Simulation summary

Mg₃Zn₃Se₅O (R3), neutral vacant Zn site (VZn) (site 2 of 3), simulation box of 24 atoms by PBEsol (remark: doubtful: the moment doesn't fit the electron count, so bands are partly filled on this k-mesh) -> total magnetization of the cell 0.893 μ_B, maximum spin magnetic moment on a single atom 0.102 μ_B